{"compound": "unsupported (111) thin film of fluorite-structured CeO2 (Fm-3m) with 6 cation layers", "system": "1×2 cell with bare faces: 1 Hf substituted for Ce, 102 Å² cell, dopant layer = outermost cation layer", "method": "r2SCAN+rVV10", "remark": "not checked against measurements", "solution energy (taking up monoclinic HfO2 and giving off fluorite CeO2) [eV per Hf]": 0.949, "change on doping in the vacuum-level step (face near the dopants minus far face) [eV]": 0.03}